Experiment gives ZnP2 (tetragonal, P41212) a formation enthalpy of -101.7 kJ/mol (298 K). We ran SevenNet-0 (machine-learned potential) on ZnP₂ (space group Pna2₁) and found that its formation energy from the elements is -0.27 eV atom⁻¹.
When NbRuNiCu (space group Pmmm) is calculated with GGA-PBEsol, the formation energy from the elements is -0.17 eV atom⁻¹.
We ran GGA-PBEsol on Na₂InBiIBr₅ (space group P1) and found that its formation energy from the elements is -1.12 eV atom⁻¹.
When ordered Hf₀.₅Zr₀.₅Mo₂ (space group F-43m) is calculated with r²SCAN, the formation energy from the elements is -0.15 eV atom⁻¹.
We ran GGA-PBEsol on TaMnCoAl (space group F-43m) and found that its formation energy from the elements is -0.42 eV atom⁻¹.
Experiment gives GeO2 (phase not stated) a formation enthalpy of -537.5 kJ/mol (298 K). We ran HSE on alpha-PbO2-type GeO₂ and found that its formation energy from the elements is -1.66 eV atom⁻¹.
When ordered VGe₀.₅Sn₀.₅ (space group Pmm2) is calculated with r²SCAN, the formation energy from the elements is 0.19 eV atom⁻¹.
We ran vdW-DF-cx on CdPbS₂ (space group P4/mmm) and found that its formation energy from the elements is -0.57 eV atom⁻¹.